Computed values

DFT-r2SCAN run on davemaoite (calcium metasilicate) (space group #221), +4.5% biaxial strain in (110), no Poisson relaxation finished: mean distance to the nearest neighbour = 1.974 Å, shortest distance from O to its first shell of neighbours = 1.826 Å, longest distance from O to its first shell of neighbours = 1.866 Å